Simulation summary

formula & space group & case & theory & remark & result \\
\hline
quartz (SiO$_2$) & #154 & complex of Si-site As and Si-site Ge, charge 0, spin 1/2, about C1 symmetry, nucleus: O with 1 Ge at 1.75 Å and 1 As at 1.86 Å, 1.86 Å from the atom with the most spin & HSE06 hybrid DFT & this charge is never the stable one & isotropic ¹⁷O hyperfine coupling a -88.2 MHz; axial ¹⁷O hyperfine coupling b (A∥ = a + 2b) -50.8 MHz; quadrupole coupling eQVzz/h of ¹⁷O 6.98 MHz; field-gradient asymmetry η 0.71; net spin on the atom (in its Voronoi cell) 0.290 electrons; net s spin on the atom (in its PAW sphere) 0.012 electrons \\
diamond cubic Si & #227 & complex of a Te substitutional and a N interstitial defect, q = +1 & r2SCAN meta-GGA & such values missed their lab check; one k-point can split like atoms by about 0.3 eV; the frozen core may make Si's shifts 10 to 20% too large & initial-state Si 2p binding-energy shift from the perfect crystal (one atom 4.4 Å from the defect's centre, the lower in value of 2 sorts there) 0.16 eV; initial-state Si 2p binding-energy shift from the perfect crystal (one atom 4.4 Å from the defect's centre, the higher in value of 2 sorts there) 0.72 eV; initial-state Si 2p binding-energy shift from the perfect crystal (mean over 2 atoms 4.5 Å from the defect's centre) 0.37 eV; initial-state Si 2p binding-energy shift from the perfect crystal (mean over 2 atoms 4.8 Å from the defect's centre) -0.06 eV; initial-state Si 2p binding-energy shift from the perfect crystal (mean over 2 atoms 5.0 Å from the defect's centre) 0.35 eV; initial-state Si 2p binding-energy shift from the perfect crystal (one atom 5.5 Å from the defect's centre) 0.18 eV \\